amorphous InGaZnO4 of low density (5.53 g/cm³), Zn atom (bonded to 5 O at 1.94 to 2.49 Å), defect-free, quenched sample 6
functional: LAK on r2SCAN geometries
remark: such values missed their lab check; a learned potential made the glass
⁶⁷Zn C_Q: -18.1 MHz